Calculated properties

Formula & Space group & System & observed & Theory & Remark & Result \\
\hline
monoclinic Lu$_2$O$_4$Pd & No. 14 & - & - & r²SCAN & - & net moment 0.0 μB per atom \\
rhombohedral As$_2$HgK$_4$ & No. 166 & - & - & HSE06+D3 & - & net moment 0.0 μB per atom \\
orthorhombic CuPt$_3$ & No. 65 & - & - & r²SCAN & - & density 18.62 g/cm³; energy above competing phases -19 meV/atom; cohesive energy 5.38 eV/atom; states at Fermi level 0.73 per eV per atom \\
orthorhombic NSiZr$_3$(130) surface & No. 63 & - & - & r2SCAN+rVV10 & - & work function 3.8 eV \\
rhombohedral C$_3$Hf$_2$Mo$_2$(0001) surface & No. 166 & sites: 2 & - & the study of adsorption in the RPA (on RPBE's orbitals and structures) & - & energy of CO on one atom less that at its best other site, in the RPA -0.03 eV \\
tetragonal BCa$_3$N$_3$ & No. 123 & - & - & G0W0 with the Wannier-Mott model (from r2SCAN) & with the binding by the Wannier-Mott model & computed optical gap by G0W0 and the Bethe-Salpeter equation 1.58 eV \\
X2 phase yttrium monosilicate(20$\bar{1}$) surface & - & - & - & r²SCAN & about 0.6 eV more on a face of like energy & semilocal electron affinity 1.27 eV; semilocal ionisation energy 6.73 eV \\
triclinic ordered Ba$_{0.75}$Sr$_{0.25}$La$_2$F$_8$ & No. 1 & - & - & PBE0 & - & energy of formation -4.3 eV per atom \\
Pd13Al2 & P-1 & - & - & PBEsol & - & bulk modulus 196 GPa \\
Magnéli phase O$_{11}$V$_6$ & - & - & formation enthalpy = -4096.8 kJ/mol (298 K) & r2SCAN+U+rVV10 & - & energy of formation -2.5 eV per atom \\
monoclinic AgInTe$_3$Zn & No. 8 & - & - & a search for surface states (r2SCAN) & may differ on a face or cut of like energy; a narrow gap among heavy atoms, without spin-orbit coupling & computed reach of empty surface states into the gap 0.00 eV; computed reach of filled surface states into the gap 0.00 eV; computed part of the gap that surface states fill 0.00 eV \\
trigonal C$_2$PtRb$_2$ & No. 164 & - & - & r²SCAN & - & bulk modulus 40 GPa \\